1. orthorhombic SnTiS2Te2 in #44: r2SCAN meta-GGA density of states within about 0.4 eV of the Fermi level 0.270 states/eV per atom
2. monoclinic Be6Nb8V in #6, two solute atoms far from each other: HISS density of states within about 0.4 eV of the Fermi level 0.737 states/eV per atom
3. hexagonal NbSe2 in #194: rev-vdW-DF2 density of states within about 0.4 eV of the Fermi level 0.631 states/eV per atom
4. InAl2PAs2 in C2/m: MS0 density of states within about 0.4 eV of the Fermi level 0.336 states/eV per atom
5. tetragonal Ta2Nb2Mn in #139, W on the Ta site (W_{Ta}), on 1 of 10 sublattice sites: GGA-PBEsol density of states within about 0.4 eV of the Fermi level 0.819 states/eV per atom
6. hexagonal Ti2MoC2Si in #187, neutral interstitial Ti (Ti_{i}), supercell of 48 atoms: r²SCAN-L density of states within about 0.4 eV of the Fermi level 0.402 states/eV per atom
7. tetragonal Y2IrNi3Ga4 in #115, neutral Ga on the Y site (Ga_{Y}), supercell of 30 atoms: AM05 density of states within about 0.4 eV of the Fermi level 0.529 states/eV per atom
8. cubic PtAg3 in #221, In on the Ag site (In_{Ag}), on 1 of 24 sublattice sites: r2SCAN meta-GGA density of states within about 0.4 eV of the Fermi level 0.239 states/eV per atom
9. monoclinic Sc4SbTeSeS in #10: GGA-PBEsol density of states within about 0.4 eV of the Fermi level 0.482 states/eV per atom, shear modulus (Hill average) 48.65 GPa, Young's modulus (Hill average) 122.1 GPa, highest zone-centre vibration of the computed cell 327.7 cm⁻¹, energy of mixing from Sc4SbTeSe2 and Sc4SbTeS2 in the P2/m structure -5.266 meV/atom, Poisson's ratio (Hill average) 0.255
10. triclinic Ti10ON in #2: r²SCAN+rVV10 density of states within about 0.4 eV of the Fermi level 0.759 states/eV per atom, energy of mixing from Ti5O and Ti5N in the C2/c structure -2.931 meV/atom
11. orthorhombic HfTi5CuTe2 in #38: r2SCAN meta-GGA density of states within about 0.4 eV of the Fermi level 0.723 states/eV per atom, energy of mixing from Hf6CuTe2 and Ti6CuTe2 in the P-62m structure 22.62 meV/atom
12. tetragonal Zr8GaCo3 in #89: TM density of states within about 0.4 eV of the Fermi level 1.276 states/eV per atom
13. monoclinic RuPd3Si4 in #6: HSE06 hybrid DFT density of states within about 0.4 eV of the Fermi level 0.190 states/eV per atom
14. tetragonal Ca2Ag in #139: HSE06 hybrid DFT density of states within about 0.4 eV of the Fermi level 0.696 states/eV per atom
15. Cu4In2SnBi in Pmm2: r2SCAN meta-GGA density of states within about 0.4 eV of the Fermi level 0.304 states/eV per atom, shear modulus (Hill average) 35.37 GPa, Young's modulus (Hill average) 93.14 GPa, energy of mixing from Cu4Sn3Bi and Cu4In3Bi in the Pmm2 structure -18.50 meV/atom, Poisson's ratio (Hill average) 0.317, longitudinal speed of sound in a polycrystal 3.865 km/s
16. orthorhombic Pd3Ag in #65: GGA-PBEsol density of states within about 0.4 eV of the Fermi level 1.110 states/eV per atom
17. VMoPd4 in P4/mmm: r2SCAN meta-GGA density of states within about 0.4 eV of the Fermi level 0.853 states/eV per atom
18. Sr2PtNSb in P4/mmm, neutral N vacancy, 30-atom cell: HSEsol density of states within about 0.4 eV of the Fermi level 0.271 states/eV per atom
19. CsCl-type RuSi in Pm-3m, Mn substituting for Ru, 1 in 16: HSE12s density of states within about 0.4 eV of the Fermi level 0.100 states/eV per atom
20. cubic HfTaAl4 in #216, neutral Al on the Hf site (Al_{Hf}), supercell of 48 atoms: HSE06 hybrid DFT density of states within about 0.4 eV of the Fermi level 0.353 states/eV per atom
21. CaRhAsF in P4/nmm, neutral As vacancy, 32-atom cell: r²SCAN+SOC density of states within about 0.4 eV of the Fermi level 0.300 states/eV per atom
22. tetragonal MgLa2Cu2 in #127, neutral Cu on the Mg site (Cu_{Mg}), supercell of 30 atoms: r2SCAN meta-GGA density of states within about 0.4 eV of the Fermi level 0.827 states/eV per atom
23. orthorhombic SrTcO3 in #74: HSE06 hybrid DFT density of states within about 0.4 eV of the Fermi level 0.527 states/eV per atom
24. CsCl-type RhIn in #221, Ta on the Rh site (Ta_{Rh}), x_Ta = 12.5%: revTPSS density of states within about 0.4 eV of the Fermi level 0.622 states/eV per atom
25. hexagonal Zr10In3Bi3 in #189, neutral Zr on the Bi site (Zr_{Bi}), supercell of 32 atoms: HSE06 hybrid DFT density of states within about 0.4 eV of the Fermi level 0.536 states/eV per atom
26. tetragonal Sc5CSe4 in #87, neutral Sc vacancy (V_{Sc}) (6-fold site), supercell of 30 atoms: HSE06 hybrid DFT density of states within about 0.4 eV of the Fermi level 0.337 states/eV per atom
27. tetragonal LaPd4Se2 in #136, S on the Se site (S_{Se}), on 1 of 8 sublattice sites: r2SCAN meta-GGA density of states within about 0.4 eV of the Fermi level 0.465 states/eV per atom
28. rhombohedral Mo3WCr9 in #160: r2SCAN meta-GGA density of states within about 0.4 eV of the Fermi level 1.078 states/eV per atom, energy of mixing from W4Cr9 and Mo4Cr9 in the R-3m structure 1.368 meV/atom
29. YB6 in Pm-3m, Sc substituting for Y, 1 in 4: HSE06 hybrid DFT density of states within about 0.4 eV of the Fermi level 0.115 states/eV per atom
30. tetragonal MgPd2Ag in #123: GGA-PBEsol (remark: doubtful: the average over energy may be far from the value at the Fermi level itself, and can even change the other way) density of states within about 0.4 eV of the Fermi level 0.385 states/eV per atom
31. SrPd3CuB in P6/mmm: BEEF-vdW density of states within about 0.4 eV of the Fermi level 0.299 states/eV per atom
32. monoclinic ordered Mg0.5Cd1.5Hf2Pt3 in #6: HSE06 hybrid DFT density of states within about 0.4 eV of the Fermi level 0.304 states/eV per atom, energy of mixing from Mg2Hf2Pt3 and Cd2Hf2Pt3 in the R3m structure 7.230 meV/atom